DFT results

According to DD-RSH-CAM with spin-orbit coupling, SbBO4 in I41/amd has a calculated band gap of 4.80 eV. According to r2SCAN, SrB5C in #99 has a calculated band gap of 0.00 eV. At the r2SCAN+rVV10 level, ZrNbS4 in #164 shows a calculated band gap of 0.00 eV. According to r2SCAN+U, Mg4MnO5 in #166 has a calculated band gap of 3.18 eV.